At the r2SCAN level, boron oxide (space group Cc, no. 9) shows a bulk modulus of 195 GPa. Measurements on B2O3 (amorphous) find a bulk modulus of 12.83 GPa (adiabatic, from measured elastic constants, Brillouin scattering).

At the r2SCAN+rVV10 level, AlSi2Bi (space group Pm) shows a volume of 23.0 Å³ per atom.

At the r2SCAN level, Li14Rh3Be2H11 (space group I4mm, no. 107) shows a bulk modulus of 48 GPa.

At the r2SCAN+rVV10 level, Bi2SiS5 (space group Pna21, no. 33) shows an energy of formation of -0.54 eV per atom.

At the r2SCAN+U level, Fe3InGaO6 (space group P1, no. 1) shows a bulk modulus of 144 GPa.

According to r2SCAN+rVV10, ZrTiWS7 (space group P-1) has a volume of 20.2 Å³ per atom.

At the r2SCAN level, CuBS2 (space group P63/m, no. 176) shows a density of 2.93 g/cm³, an energy above competing phases of 67 meV/atom and a cohesive energy of 4.38 eV/atom.

According to r2SCAN+rVV10, Th5AuSiAs3 (space group Imm2) has a volume of 27.3 Å³ per atom.